First-principles data

* ZrSe3 (P2_1/m): r2SCAN+rVV10 formation energy -1.24 eV per atom
* Ag2Au3S5 (C2/m), neutral Ag-site vacancy, at the Ag-rich extreme: r2SCAN meta-GGA formation energy 1.38 eV
* Cu-covered Ir(111) held at 250 °C under 2 Pa: VASP (RPBE) lowest exchange energy with the second layer 0.69 eV, barrier of O + H 1.05 eV, log10 of the cleaning time in seconds 0.61
* Li4Ti5O12 (C2/c): r2SCAN meta-GGA formation energy -3.06 eV per atom